r²SCAN+rVV10 run on Tl₃Ca₂Cl₇ (space group Cmmm) finished: m_e* along a = 0.66 m_e, electron mass parallel to the c-axis = 0.67 m_e, electron m* (∥ b) = 1.2 m_e